Crystal	System	Functional	Remark	Site-to-site standard deviation of the vertical transition level (-2 → -1) relative to the valence band maximum [eV]
amorphous SiN₁.₃₃₃	substitutional ruthenium impurity at the silicon site	HSE06 hybrid DFT	this method missed its lab check in oxides; a learned potential made the glass	0.38